Calculated properties

## •Ge≡O3 defect near the GeO₂/Ge(001) interface, 3.7 Å into the amorphous GeO2 from interface 2, total charge 0, reaction: Ge• + H2O → Ge-OH + H
RPBE results
remark: one path at one site in one model; the released atom ends up bonded, not free; not checked against measurements
Ea,rev: 1.56 eV

## AlN(0001):H, reaction InCH3(g) + H* → InH(CH3)* (insertion in a surface bond) at a surface Al atom, H-covered to 0.75 monolayer, 1.00 nm² periodic surface cell
r2SCAN+rVV10 results
remark: not checked against measurements; a lower path may exist; other bonds change too
Ea,rev: 1.69 eV

## Si(111) with a full layer of Cl, one on each top Si atom, etch step (*Si)2SiCl2 + H(g) → (*Si)SiHCl2 + *Si• (H• breaking the Si-Si back bond; once the site has reacted with 1 Cl2), A = 1.15 nm² per surface cell
RPBE//r2SCAN+rVV10 results
remark: r2SCAN+rVV10 missed its lab check on barriers; an adsorbed atom starts beneath the surface; includes the strain of a crowded layer; its electronic state is in doubt; semilocal DFT tends to lower or remove radicals' barriers; the path was followed in a higher electronic state
reverse reaction barrier: 2.91 eV

## β-Si₃N₄(0001) with a mixed termination of 6.0 OH nm⁻² and 6.0 NH nm⁻², etch step (*N)2(*NH)Si(OH) + HF(g) + H2O(g) → (*N)(*NH)SiF(OH) + *NH + H2O(g) (HF breaking the Si-N back bond (to *N), with H2O as the proton's relay), 1.50 nm² slab model
rev-vdW-DF2//r2SCAN+rVV10 results
remark: r2SCAN+rVV10 missed its lab check on barriers; a higher saddle may lie on the way; the saddle covers only a later part of the step; the saddle covers only part of the step; the surface is metastable, as it has a lower form
reverse activation energy relative to the adsorbed products: 0.49 eV

## SiO₂ on biaxially strained Si₀.₅Ge₀.₅(001) (in-plane lattice constant of Si), Si dangling bond (backed by two Si and one Ge, a model of the Pb1 centre) near the interface, 1.0 Å into the Si0.5Ge0.5 from interface 1, total charge -1, reaction: Si-H + H in a bond of the channel → bare Si + H2
r2SCAN results
remark: one path at one site in one model; the bonds that change differ from those named; the products have a lower arrangement; the same calculation in HSE06 missed its lab check
Ea,rev: 1.00 eV
ΔE_rxn: 0.14 eV

## unpassivated GaN(101̄0) surface, etch step CF3I(g) → CF3 (on 1 Ga) + I (on 1 Ga), where the CF3 is held only through its F, with no bond from its C to the surface (CF3I breaking its C-I bond), 0.99 nm² slab model
RPBE//r2SCAN+rVV10 results
remark: not checked against measurements; a far lower form of the product probably exists
Ea,rev: -0.11 eV

## (101)-oriented alpha-cristobalite SiO₂ with a silanol number of 4.9 OH/nm2 (all single silanols), reaction O-In(NMe2)2* + NH3 → O-In(NH2)(NMe2)* + HNMe2 (co-reactant's ligand exchange; following O-H* + In(NMe2)3 → O-In(NMe2)2* + HNMe2; the grafted In is bonded to one O and one OH of the surface), lateral cell size 1.63 nm²
r2SCAN+rVV10 results
remark: this method missed its lab check on barriers; a barrierless path may exist; a higher saddle may lie on the way; a lower path may exist; the saddle covers only a later part of the step; the saddle covers only part of the step; the starting surface has a lower form
reverse activation energy relative to the adsorbed products: 0.08 eV

## Si dangling-bond defect of the Si_2O≡Si type near the interface of HfO₂ on Si(001), 0.4 Å into the Si from interface 1, the upper (001) face of Si against HfO2, total charge 0, reaction: Si• + H2S → Si-SH + H
r2SCAN+rVV10 results
remark: one path at one site in one model; the bonds that change differ from those named; the released atom ends up bonded, not free; not checked against measurements
Ea,rev: 0.37 eV

## SiO₂ on biaxially strained Si₀.₇₅Ge₀.₂₅(110) (in-plane lattice constant of Si), Si dangling bond (backed by three Si, a centre of the Pb family) near the interface, 0.7 Å into the Si0.75Ge0.25 from interface 2, total charge 0, reaction: Si-H + HF → Si-F + H2
HSE06 results
remark: one path at one site in one model; an end point may not be fully relaxed; the products have a lower arrangement; not checked against measurements
Ea,rev: 1.30 eV

## V_O near the SiO₂/Si(001) interface, model 3, 0.9 Å into the Si from interface 1, total charge 0, reaction: Si-Si + H2O → Si-OH + H-Si
r2SCAN results
remark: one path at one site in one model; the bonds that change differ from those named; not checked against measurements
Ea,rev: 1.46 eV

## clean (001) facet of m-HfO₂, etch step *HfBr2 + HBr(g) → *HfBr2-Br + H (on 1 O), where Br is shared with Hf (HBr splitting its H-Br bond; once the site has reacted with 2 HBr), A = 1.06 nm² per surface cell
ωB97M-V//r2SCAN+rVV10 results
remark: not checked against measurements; other bonds change too; the product isn't quite the equation's; the surface is metastable, as it has a lower form
reverse reaction barrier: 1.29 eV

## O vacancy near the SiO₂/Al₀.₂₅Ga₀.₇₅N interface, polar faces of Al₀.₂₅Ga₀.₇₅N, 5.9 Å into the amorphous SiO2 from interface 1, the metal face, (0001), of Al0.25Ga0.75N against SiO2, total charge 0, reaction: among the atoms of Si-Si + H2, a step that breaks H-H and forms Si-H and Si-H
HISS results
remark: one path at one site in one model; a more direct path may be much lower; may include a change elsewhere in the stack; not checked against measurements
Ea,rev: 4.88 eV